DFT results

When a vacancy–Mn defect pair (Va_N–Mn_Ga) in hexagonal gallium nitride (charge +1, spin 2, about Cs symmetry, nucleus: Ga with 3 N at 1.93 to 1.95 Å, 3.26 Å from the atom with the most spin, mean of 2 alike) is calculated with hybrid DFT (HSE06), the nuclear quadrupole coupling constant (NQCC) of gallium-69 is 41.7 MHz, the EFG asymmetry parameter η is 0.15, the net spin within the atom's Voronoi cell is 0.021 electrons, the l = 0 projected spin population in the atom's PAW sphere is 0.003 electrons, the p-orbital spin population in the atom's PAW sphere is 0.006 electrons and the integrated d spin density inside the atomic PAW sphere is 0.001 electrons.